Computed values

the reaction CH3CH(CH3)OH* → CH3CH(CH2)OH* + H* on Ru(0001) precovered with 1.9 (MeCp) per nm², 1.59 nm² cell
functional: harmonic transition-state theory on rev-vdW-DF2
remark: this method missed its lab check on clean surfaces' barriers; any barrier to entering the layer is left out; may be too fast, as any rise to the separated fragments isn't counted
common logarithm of the reaction probability per surface collision from the gas phase at 300 °C, layer blocking not included: -3.4

reaction Ir(MeCp)(cod)* → Ir(cod)* + (MeCp)* on Ir(111) precovered with 3.7 NH per nm², 1.61 nm² cell, cod: 1,5-cyclooctadiene
functional: harmonic transition-state theory on RPBE//rev-vdW-DF2
remark: the layer has a lower arrangement that the search missed; the barrier may be too high, as the path starts above the reactants' lowest state; the search may have missed a lower arrangement of the layer; the saddle is mainly another motion than the bond's breaking; may be too fast, as any rise to the separated fragments isn't counted
common logarithm of the reaction probability per surface collision from the gas phase at 300 °C, layer blocking not included: -24.5